Q: What does HSE06+D3 give for PbCdBr2I2 [C2/m] (+2.25% shear strain between [010] and [001])?
A: The mean nearest-neighbor separation is 2.921 Å, the shortest I–neighbor distance in the first coordination shell is 2.986 Å and the longest I–X distance (X = first-shell neighbor) is 3.234 Å.

Task: estimate the HSE06 result for Hf2CrIn [Cmmm].
Answer: volume 19.1 Å³ per atom